Computed values

| compound | space group | theory | remark | total magnetic moment per atom [μ_B/atom] |
|---|---|---|---|---|
| Mo₂VO₆ | P4₂/mnm | r2SCAN+U | - | 0.56 |
| CaMo2O4 | Pnma | r2SCAN+U | - | 0.00 |
| AlMg₂CuSe₄ | Pmn2₁ | r2SCAN+rVV10 | - | 0.00 |
| L21 Co₂ScGe | - | r2SCAN meta-GGA | - | 0.00 |
| OsLa₁₆O₁₆Se₃S₈ | Cm | r2SCAN meta-GGA | the magnetic order is undecided | 0.05 |
| Hf₃Te | P4/nmm | r2SCAN+rVV10 | - | 0.00 |
| Ir₂ZrSi₂ | I4/mmm | r2SCAN meta-GGA | - | 0.00 |
| MgCu₂GeSe₄ | I-42m | r2SCAN meta-GGA | - | 0.00 |
| W₂Zn₂SrBa₃O₁₂ | R3m | r2SCAN+rVV10 | - | 0.00 |
| Ta2VC2 | R-3m | DFT (PBEsol) | - | 0.00 |
| Al₅Ni₂Nd | Immm | r2SCAN meta-GGA | 4f moments left out | 0.00 |
| In₃Pd₂Y₃ | P-62m | r2SCAN meta-GGA | - | 0.00 |
| Be₂Ba₂P₃ | C2/m | r2SCAN+rVV10 | - | 0.00 |
| CuZn2InSe4 | I-42m | r2SCAN meta-GGA | - | 0.00 |
| double perovskite barium holmium niobate | - | r2SCAN meta-GGA | 4f moments left out | 0.00 |
| Ca₂Li₃SbO₆ | Fddd | HSE06 hybrid DFT | - | 0.00 |
| Bi₂AgPt | P-3m1 | r2SCAN+rVV10 | - | 0.00 |
| Sn₁₆CdSr₁₅O₄₈ | I-42m | HSE06 hybrid DFT | - | 0.00 |
| LiTaTeO6 | P-421m | r2SCAN+rVV10 | - | 0.00 |
| TiHf₃Ba₄O₁₂ | Im-3m | r2SCAN+rVV10 | - | 0.00 |
| bismuthyl nitrate | Aem2 | r2SCAN+rVV10 | - | 0.00 |
| Y3HfO6 | P21/m | r2SCAN meta-GGA | - | 0.00 |
| magnesium iodate | P2₁ | HSE06 hybrid DFT | - | 0.00 |
| Rb₄OI₂ | I4/mmm | r2SCAN meta-GGA | - | 0.00 |